formula; symmetry; method; result
orthorhombic AuGeSe; #29; r2SCAN; states at Fermi level with spin-orbit coupling 0.46 per eV per atom
orthorhombic Cs2CoCrS4; #70; r²SCAN+rVV10; "electron density of states mass 4.8 m_e; effective density of conduction states at 300 K 2.6e+20 per cm³; distance to the next conduction band of its spin 0.00 eV; distance to the conduction bottom of the other spin 1.16 eV; hole mass 2.9 m_e; hole density of states mass 4.0 m_e"